Simulation summary

Calculations on trigonal LuGa₃Al₂ (P3̄m1, trigonal) with DFT (r2SCAN) yield a formation enthalpy of -0.28 eV/atom.
With DFT (LDA), we obtain for tetragonal ordered HgSe₀.₂Te₀.₈ (I4̄, tetragonal) a formation enthalpy of -0.15 eV/atom.
Calculations on YNbO4 (C2/m) with r²SCAN+D3(BJ)-ATM yield a formation enthalpy of -3.36 eV/atom.
With rev-vdW-DF2, we obtain for cubic Sc₆AlFeO₂ (Fm3̄m, cubic) (remark: doubtful: it includes the strain energy of another functional's geometry) a formation enthalpy of -1.41 eV/atom.
With DFT (r2SCAN), we obtain for orthorhombic CuInSTe (I2₁2₁2₁, orthorhombic) a formation enthalpy of -0.46 eV/atom.
With DFT-PBEsol, we obtain for orthorhombic AgCu₃ (Cmmm, orthorhombic) a formation enthalpy of 0.10 eV/atom.
With PET-OMat-S (machine-learned potential), we obtain for tetragonal WPt₄Al₃ (P4/mmm, tetragonal) a formation enthalpy of -0.73 eV/atom.
Calculations on monoclinic CaCd₃F₄Cl₄ (Pm, monoclinic) with r²SCAN+D3(BJ) yield a formation enthalpy of -2.35 eV/atom.